Calculated properties

neodymium vanadium oxide NdVO3 [P-1] by r²SCAN+U → stiffness coefficient c44 97.7 GPa, stiffness coefficient c55 85.3 GPa, stiffness coefficient c66 105 GPa, stiffness coefficient c14 3.0 GPa, stiffness coefficient c15 -11.2 GPa, stiffness coefficient c16 -4.6 GPa
zinc fluoride ZnF2 [Pbcn] by DFT-r2SCAN → stiffness coefficient c11 135 GPa, stiffness coefficient c12 94.0 GPa, stiffness coefficient c13 94.8 GPa, stiffness coefficient c22 150 GPa, stiffness coefficient c23 82.0 GPa, stiffness coefficient c33 166 GPa
Mg-Zn compound Mg7Zn3 [C2/m] by DFT-r2SCAN → stiffness coefficient c44 22.9 GPa, stiffness coefficient c55 9.1 GPa, stiffness coefficient c66 28.7 GPa, stiffness coefficient c15 6.4 GPa, stiffness coefficient c25 -1.4 GPa, stiffness coefficient c35 -6.2 GPa
ScZrRu [Cmcm] by DFT-r2SCAN → stiffness coefficient c44 67.9 GPa, stiffness coefficient c55 46.2 GPa, stiffness coefficient c66 63.5 GPa